{"formula": "Cu2O(100) with 5.6 bridging OH per nm² (a model of copper's native oxide) versus amorphous TiO2 with 4.1 OH per nm²", "case": "initial uptake of TiCl4 with no inhibitor, precursor at 10 Pa", "xc": "transition-state theory on optB88-vdW//r2SCAN+rVV10 (no better than guessing on published processes)", "remark": "r2SCAN+rVV10 missed its lab check on sticking probabilities; first steps on ideal surfaces, not a film's selectivity; one patch of a glass that a learned potential made; this approach missed its lab check on selectivity; uptake on TiO2 may be too high", "decimal log of the ratio of uptake rates on oxidized Cu and on TiO2 at 150 °C": 0.0, "decimal log of the ratio of uptake rates on oxidized Cu and on TiO2 at 250 °C": 0.0, "decimal log of the ratio of uptake rates on oxidized Cu and on TiO2 at 350 °C": -0.2}